Computed values

Task: estimate the r²SCAN+rVV10 result for the band of the O-H stretch of hydrogen-bonded OH bonded to Si (the highest in wavenumber of 3 such; one mode per cell) at the reacting site before the step O-H* + (O)2Hf(NEtMe)2* → (O)3Hf(NEtMe)* + HNEtMe (earlier: Hf(NEtMe)4 binds at O-H and loses NEtMe as HNEtMe, then the grafted group loses NEtMe as HNEtMe to another O-H) on amorphous SiO2 with 4.1 OH/nm² (in-plane cell area of 1.5 nm²) (remark: such values missed their lab check in r2SCAN+rVV10; one small patch, and a learned potential made the glass; rough for a hydrogen-bonded group).
Answer: fundamental frequency in the Morse oscillator model 3424 cm-1